DFT results

anisotropic Eliashberg theory in PBEsol predicts that ScIr2Zn in Fm-3m has a Tc (aniso. Eliashberg) of 0.0 K.